DFT results

potassium titanium iron oxide (K2TiFeO6) (P4mm), V_O× center (next to 1 Fe), 40 atoms per supercell, pure elements as reference
functional: DFT-PBEsol
E_form: 1.2 eV

Sr-Ga-Bi compound Sr5Ga2Bi (Fmmm), Si_Ga center, 1 of 8 replaced
functional: DFT-HSE06
DOS within ~0.4 eV of E_F: 0.647 states/eV per atom

FeIr5 (Cm), (010) surface, 6.8 Å film
functional: DFT-r2SCAN
avg. NN distance r_NN: 2.565 Å
separation of the film's two opposite outermost atomic planes: 5.195 Å
closest atom–atom distance: 2.516 Å

LiGeBiTe3(11-20) surface (P3m1), 8.5 Å thin film
functional: DFT-PBEsol
ionization potential: 4.6 eV

magnesium platinum gallium germanide (Mg4Pt2GaGe), film with its surfaces parallel to the (11-20) planes, thickness ≈ 11 Å, indices referred to the ordered cell, Hg substituted for the outermost Mg
functional: WC
vacuum work function: 3.9 eV

Mn-Fe-Ni compound MnFe2Ni (P3m1), (11-20) face, 7.3 Å thin film
functional: MS0
remark: doubtful: it includes the strain energy of another functional's geometry
γ_surf: 1.7 J m⁻²

cobalt palladium sulfide (Co8PdS8) (I4/mmm), Sn_Co center, 1 of 16 replaced
functional: DFT-HSE06
remark: doubtful: the cell isn't fully relaxed
substitution energy E_sub: 1.8 eV

Ni4ZnAl (C2/m)
functional: DFT-r2SCAN
DOS within ~0.2 eV of E_F: 0.753 states/eV per atom

rhodium palladium arsenide (RhPdAs) (P4/nmm)
functional: DFT-HSE06
remark: doubtful: it includes the strain energy of another functional's geometry
enthalpy of formation: -0.7 eV atom⁻¹

Zr-Fe-Cu compound Zr3Fe2Cu, film with its surfaces parallel to the (110) planes, ~9 Å thick, outermost Cu replaced by Au
functional: DFT-r2SCAN
DOS within ~0.2 eV of E_F: 0.713 states/eV per atom

scandium nickel silicide (Sc2Ni6Si), film with its surfaces parallel to the (0001) planes, thickness ≈ 11 Å, indices referred to the ordered cell, Pd substituted for the outermost Ni
functional: DFT-PBEsol
calculated band gap E_g: 0.0 eV

In3Al3N5As (Cm)
functional: PET-OMat-S (machine-learned potential)
enthalpy of formation: -0.3 eV atom⁻¹